formula	space group	method	remark	ΔE_mix vs. Cm Ga3AlO6 and Cm In3AlO6 [meV/atom]
In2GaAlO6	Cm	DFT (r2SCAN)	doubtful: the cell and its end members may not have kept one structure	17.61